Simulation summary

* HfNi<sub>2</sub>Si<sub>2</sub> [I4/mmm]: hybrid DFT (HSE06) DOS within ~0.2 eV of E<sub>F</sub> 0.333 states/eV per atom
* HfZrCu2 [P4mm]: DFT (LDA) DOS within ~0.2 eV of E<sub>F</sub> 0.546 states/eV per atom, mean Fermi velocity ⟨v<sub>F</sub>⟩ 5.103 10⁵ m/s
* Ta<sub>2</sub>SiP<sub>3</sub> [P-4m2]: hybrid DFT (HSE06) DOS within ~0.2 eV of E<sub>F</sub> 0.172 states/eV per atom
* η-AuSn<sub>4</sub> [Ccce], [100] axis strained by +1.6%, remaining dimensions unchanged: DFT-PBEsol DOS within ~0.2 eV of E<sub>F</sub> 0.461 states/eV per atom, axial stress under uniaxial loading (tensile positive) 1.429 GPa
* TiTa2Nb3 [P4/mmm], +3% uniaxial strain along [110]: DFT-PBEsol DOS within ~0.2 eV of E<sub>F</sub> 1.622 states/eV per atom, elastic strain energy 4.830 meV per atom, axial stress under uniaxial loading (tensile positive) 2.896 GPa
* NbSi3CGe3 [Pmm2]: GFN1-xTB (tight binding) DOS within ~0.2 eV of E<sub>F</sub> 1.084 states/eV per atom, Voigt–Reuss–Hill shear modulus 23.19 GPa, polycrystalline Young's modulus (Hill) 63.88 GPa, Poisson's ratio (Hill) 0.377, longitudinal sound velocity v<sub>l</sub> (polycrystalline) 5.254 km/s, aggregate shear-wave velocity V<sub>S</sub> 2.332 km/s
* Ni<sub>2</sub>AgGe [P4/mmm]: hybrid DFT (HSE06) (remark: doubtful: it relaxed to a cell whose proportions differ from the given one's by over 8%) DOS within ~0.2 eV of E<sub>F</sub> 0.353 states/eV per atom, mean Fermi velocity ⟨v<sub>F</sub>⟩ 5.596 10⁵ m/s
* LaNi<sub>2</sub>Si [R-3m]: DFT-PBEsol (remark: doubtful: the average over energy may be far from the value at the Fermi level itself, and can even change the other way) DOS within ~0.2 eV of E<sub>F</sub> 0.707 states/eV per atom